Calculated properties

compound  symmetry  system  method  remark  result
NiRuSn2Ta2  I-42d, #122  -  HSE12s  -  hole mass (harmonic mean over directions) 0.581 m_e; shear modulus (Hill average) 86.08 GPa; Young's modulus (Hill average) 222.8 GPa; elastic constant C11 296.8 GPa; elastic constant C12 123.0 GPa; elastic constant C13 122.5 GPa
MgPSe3  R-3, #148  two-dimensional crystal, N = 3 layers  rVV10  -  hole mass (harmonic mean over directions) 0.587 m_e
S6Sn2Zr  P-31m, #162  two-dimensional crystal, N = 3 layers  DFT-LDA  -  hole mass (harmonic mean over directions) 1.413 m_e
Bi5S5SbTe4  Cm, #8  -  r²SCAN+D4  doubtful  hole mass (harmonic mean over directions) 1.210 m_e
CsNa2TaS4  I-42m  -  TM  doubtful  hole mass (harmonic mean over directions) 2.062 m_e
S3Se2Sr6Te  Cm, #8  -  DFT-LDA  -  hole mass (harmonic mean over directions) 0.462 m_e
In3GaP3Sb  Amm2  -  r²SCAN  -  hole mass (harmonic mean over directions) 0.125 m_e
CdMg2S6Zn3  P31m, #157  -  GGA-PBEsol  -  hole mass (harmonic mean over directions) 0.509 m_e; shear modulus (Hill average) 23.31 GPa; Young's modulus (Hill average) 62.67 GPa; highest zone-centre vibration of the computed cell 378.4 cm⁻¹; energy of mixing from MgZnS2 and CdZnS2 in the P3m1 structure -1.526 meV/atom; Poisson's ratio (Hill average) 0.344
BrIS2Zr  P-1, #2  -  r²SCAN+D3(BJ)  -  hole mass (harmonic mean over directions) 1.865 m_e
H2ILa  R-3m, #166  two-dimensional crystal, 1-layer slab  r²SCAN+D3(BJ)  doubtful: two programs disagree under rVV10  hole mass (harmonic mean over directions) 2.584 m_e
rutile hafnium oxide  -  -  GGA-PBEsol  -  hole mass (harmonic mean over directions) 1.942 m_e
AuCsS2  P4/mbm, #127  -  GGA-PBEsol  -  hole mass (harmonic mean over directions) 1.056 m_e; shear modulus (Hill average) 12.68 GPa; Young's modulus (Hill average) 32.66 GPa; elastic constant C11 32.77 GPa; elastic constant C12 14.81 GPa; elastic constant C13 12.96 GPa
BiHO6Se2  Cc, #9  -  rVV10  doubtful  hole mass (harmonic mean over directions) 2.228 m_e
ordered ZrIBr0.25Cl0.75  P1, #1  -  HSE06+D3(BJ)  -  hole mass (harmonic mean over directions) 0.990 m_e; energy of mixing from ZrICl and ZrIBr in the Cm structure 0.928 meV/atom
ordered Cs1.5Rb0.5PdH4  P-4, #81  -  HSE  doubtful  hole mass (harmonic mean over directions) 8.566 m_e
orthorhombic SiP2  Pnma  sheet, 1 layer  EV93  -  hole mass (harmonic mean over directions) 1.614 m_e
Ca2O4Zr  Pbam, #55  -  r²SCAN  doubtful  hole mass (harmonic mean over directions) 1.746 m_e
ordered WSe0.25S1.75  Cm, #8  -  GFN1-xTB (tight binding)  -  hole mass (harmonic mean over directions) 1.094 m_e
ordered Mg0.25Zn0.5Hg0.25Se0.25Te0.75  Pm, #6  -  PBEsol+D3(BJ)  doubtful  hole mass (harmonic mean over directions) 0.179 m_e
Ga5P4Sb  Cm  -  r²SCAN+SOC  doubtful  hole mass (harmonic mean over directions) 0.202 m_e
ordered In0.25Al0.25Ga0.5P0.75As0.25  Pm, #6  -  mBEEF  -  hole mass (harmonic mean over directions) 0.278 m_e
wolframite-type magnesium molybdate  P2/c, #13  -  GGA-PBEsol  doubtful  hole mass (harmonic mean over directions) 2.955 m_e
AlCsSe2  Ama2, #40  -  N12-SX  doubtful  hole mass (harmonic mean over directions) 2.148 m_e
Al2As4Ba2Sr  C2/m, #12  -  r²SCAN  -  hole mass (harmonic mean over directions) 0.594 m_e